DFT results

GGA-PBE run on MnPdPtNi [Pmmm], external pressure of 4 GPa finished: average volume per atom = 13.6 Å³/atom